Simulation summary

| formula | space group | system | functional | remark | energy of formation [eV] |
|---|---|---|---|---|---|
| Sr2Cu3O5 | Cmmm, orthorhombic | neutral V(Cu) center, Cu-rich chemical potential, lattice site 2c, frac. coords. [0.5, 0, 0.5] | r²SCAN | - | 1.69 |
| tetragonal SrCuO2 | - | neutral V(O) center, O-rich regime | r²SCAN | - | 2.39 |
| AgMg2AlTe4 | I-42m, tetragonal | neutral V(Te) center, Te-rich regime | r2SCAN+rVV10 | - | 3.09 |
| Mn4GaAl | P-1 | neutral Mn vacancy, site 2i at 0.17 0.84 0.5, Mn-rich | r²SCAN | - | 1.30 |
| 1T-ZrSe2 | P-3m1, trigonal | neutral V(Zr) center, Zr-rich regime | r2SCAN+rVV10 | - | 6.91 |
| Ruddlesden-Popper Ba2ZrO4 | I4/mmm, tetragonal | neutral V(O) center, 4e (0, 0, 0.16), O-rich environment | r²SCAN | - | 6.61 |
| pyroxmangite (MnSiO3) | - | neutral V(Si) center, Wyckoff 2i, x = 0.24, y = 0.29, z = 0.93, silicon-rich growth | r2SCAN+U | ends as Mn on Si's site beside a vacancy of Mn | 8.42 |
| Mg4HgS5 | R3m | neutral Mg vacancy, site 3a at 0 0 0.2, Mg-rich | r²SCAN | - | 5.35 |
| Zn4B6O12Se | I-43m, cubic | neutral V(O) center, O-rich regime | r²SCAN | - | 6.14 |
| Ti3Sn7O20 | Cmmm, orthorhombic | neutral V(Sn) center, Sn-rich growth conditions, 4l position at fractional coordinates 0, 0.5, 0.1 | r²SCAN | - | 10.40 |
| D03 Fe3Co | Fm-3m | neutral Co vacancy, Co-rich | r²SCAN | - | 3.03 |
| Al2SbAs | P-4m2, tetragonal | neutral V(As) center, As-rich regime | r2SCAN+rVV10 | - | 4.35 |